We ran DD-PBE0 on N_O in amorphous In-Ga-Zn-O (In:Ga:Zn = 1:3:2) (Fermi level at Ec, μ referenced to ½E[N2] and ½E[O2]) (remark: a learned potential made the glass; not checked against measurements, and a related check on crystals missed) and found that its standard deviation over sites of the formation energy (charge +1) is 0.37 eV and its standard deviation over sites of the formation energy (charge -1) is 0.29 eV.
When N_O in amorphous In-Ga-Zn-O (In:Ga:Zn = 3:1:2) (Fermi level at Ec, μ referenced to ½E[N2] and ½E[O2]) is calculated with HSE06 (relaxed in HSE06) (remark: a learned potential made the glass; not checked against measurements, and a related check on crystals missed), the standard deviation over sites of the formation energy (charge +1) is 0.47 eV, the standard deviation over sites of the formation energy (charge 0) is 0.12 eV and the standard deviation over sites of the formation energy (charge -1) is 0.47 eV.
We ran HISS on an O vacancy in amorphous In-Zn oxide (In:Zn = 1:3) (Fermi level at the conduction band minimum, against ½O2) (remark: a learned potential made the glass; not checked against measurements) and found that its standard deviation over sites of the formation energy (charge +2) is 0.66 eV.
When Cl on O's site in amorphous In-Ga oxide (In:Ga = 2:1) (Fermi level at the conduction band minimum, against ½Cl2 and ½O2) is calculated with HISS (remark: a learned potential made the glass; not checked against measurements; some sites trap no further electrons), the standard deviation over sites of the formation energy (charge +1) is 0.37 eV.
When Cl_O in amorphous In-Ga-Zn-O (In:Ga:Zn = 10:1:1) (Fermi level at Ec, μ referenced to ½E[Cl2] and ½E[O2]) is calculated with HISS (remark: a learned potential made the glass; not checked against measurements; some sites trap no further electrons), the standard deviation over sites of the formation energy (charge +1) is 0.72 eV.
We ran DD-PBE0 on substitutional hydrogen on an oxygen site, H_O, in amorphous indium gallium zinc oxide (In:Ga:Zn = 3:2:1) (Fermi level at Ec, μ referenced to ½E[O2] and ½E[H2]) (remark: a learned potential made the glass; not checked against measurements; some of its traps are shallow in r2SCAN, and may ionise in a larger cell) and found that its standard deviation over sites of the formation energy (charge -1) is 0.44 eV.
When substitutional hydrogen on an oxygen site, H_O, in amorphous indium gallium zinc oxide (In:Ga:Zn = 1:1:2) (Fermi level at Ec, μ referenced to ½E[O2] and ½E[H2]) is calculated with HSE06 (relaxed in HSE06) (remark: a learned potential made the glass; not checked against measurements), the standard deviation over sites of the formation energy (charge +1) is 0.36 eV.
When interstitial H in amorphous InGaZnO4 of low density (5.53 g/cm³) (Fermi level at the conduction band minimum, against ½H2) is calculated with HISS (remark: a learned potential made the glass; not checked against measurements; some of its traps are shallow in r2SCAN, and may ionise in a larger cell), the standard deviation over sites of the formation energy (charge -1) is 0.39 eV.
When F on O's site in amorphous In-Ga oxide (In:Ga = 1:2) (Fermi level at the conduction band minimum, against ½F2 and ½O2) is calculated with r2SCAN (remark: a learned potential made the glass; not checked against measurements; some sites trap no further electrons), the standard deviation over sites of the formation energy (charge +1) is 0.33 eV.
We ran DD-PBE0 on N_O in amorphous In-Ga-Zn-O (In:Ga:Zn = 2:2:1) (Fermi level at Ec, μ referenced to ½E[N2] and ½E[O2]) (remark: a learned potential made the glass; not checked against measurements, and a related check on crystals missed; a single hole may be bound too weakly) and found that its standard deviation over sites of the formation energy (charge 0) is 0.19 eV.
When interstitial O in amorphous In-Zn oxide (In:Zn = 1:2) (Fermi level at the conduction band minimum, against ½O2) is calculated with HISS (remark: a learned potential made the glass; not checked against measurements, and a related check on crystals missed), the standard deviation over sites of the formation energy (charge 0) is 0.25 eV and the standard deviation over sites of the formation energy (charge -2) is 0.50 eV.
When interstitial O in amorphous In-Ga-Zn oxide (In:Ga:Zn = 2:1:1) (Fermi level at the conduction band minimum, against ½O2) is calculated with HSE06 (relaxed in HSE06) (remark: a learned potential made the glass; not checked against measurements, and a related check on crystals missed), the standard deviation over sites of the formation energy (charge 0) is 0.17 eV, the standard deviation over sites of the formation energy (charge -1) is 0.23 eV and the standard deviation over sites of the formation energy (charge -2) is 0.38 eV.